Computed values

Co at the Σ9 (221)[1-10] symmetric tilt grain boundary in fcc Ir, substituting for Ir, 2.25 solute atoms per nm² | LDA + Landauer transport (remark: the same calculation in r2SCAN missed its lab check on pure metals' clean boundaries; the functionals differ widely on the added resistance; what a magnetic solute adds depends strongly on the functional; may not be converged) | spin-up resistance-area product 1.40 fΩ m² | specific resistance for spin-down electrons 1.25 fΩ m²
Mn substituting for Cu at the Σ5 (310)[001] symmetric tilt grain boundary in θ-CuAl2, 1.1 at/nm² of solute | LDA + Landauer transport (remark: the same calculation in r2SCAN missed its lab check on pure metals' clean boundaries; may include another fault beside the boundary; the solute hardly binds there; the solute's site lies off the boundary plane; the functionals differ widely on the added resistance; what a magnetic solute adds depends strongly on the functional; the functionals differ on the solute's moment; may not be converged) | spin-up resistance-area product 1.05 fΩ m² | specific resistance for spin-down electrons 1.46 fΩ m²
Mn substituting for Si at the (101) twin boundary in C54 TiSi2, 1.24 solute atoms per nm², with a the shortest axis and c the longest | PBEsol + Landauer transport (remark: the same calculation in r2SCAN missed its lab check on pure metals' clean boundaries; what a magnetic solute adds depends strongly on the functional; may not be converged) | spin-up resistance-area product 2.14 fΩ m² | specific resistance for spin-down electrons 2.57 fΩ m²
Mn at the Σ27 (115)[1-10] symmetric tilt grain boundary in fcc Cu, substituting for Cu, 1.0 solute atoms per nm² | r2SCAN + Landauer transport (remark: this method missed its lab check on pure metals' clean boundaries; may depend on the cell's size; what a magnetic solute adds depends strongly on the functional; may not be converged; the boundary changed form in its last relaxation) | spin-up resistance-area product 0.247 fΩ m² | specific resistance for spin-down electrons 0.333 fΩ m²
Co_Si at the Σ9 (221)[1-10] STGB in fluorite-type CoSi₂, 2.36 at/nm² of solute | r2SCAN + Landauer transport (remark: this method missed its lab check on pure metals' clean boundaries; a lower, rearranged form isn't counted; what a magnetic solute adds depends strongly on the functional; the functionals differ on the solute's moment; may not be converged) | spin-up resistance-area product 6.03 fΩ m² | specific resistance for spin-down electrons 6.37 fΩ m²